First-principles data

TiPtSeSTe₂ [#1] | r2SCAN+rVV10 | density 7.136 g/cm³ | mean distance to the nearest neighbour 2.490 Å | lattice constant a 7.080 Å | lattice constant b 7.107 Å | lattice constant c 7.297 Å | mean distance from Se to its 3 nearest neighbours 2.546 Å
Fe₄AsPO₁₁ [#1] | DFT (r2SCAN) (remark: not the ground state) | density 4.491 g/cm³ | mean distance to the nearest neighbour 1.729 Å | lattice constant a 5.032 Å | lattice constant b 6.458 Å | lattice constant c 6.559 Å | mean distance from As to its 4 nearest neighbours 1.697 Å